Calculated properties

DFT (r2SCAN) gives a dilute Ti solute in MnFe6Co5 [Cmmm] a solution energy of Ti relative to its pure element of -0.74 eV, a solution energy of Ti referenced to its chemical potential at saturation of -0.17 eV and a volume change per Ti solute atom of 2.1 Å3.

DFT (r2SCAN) predicts that a dilute Ti solute in Zr2TaC2 [C2/c] has a solution energy of Ti relative to its pure element of -0.25 eV, a solution energy of Ti referenced to its chemical potential at saturation of 0.04 eV and a volume change per Ti solute atom of -0.7 Å3.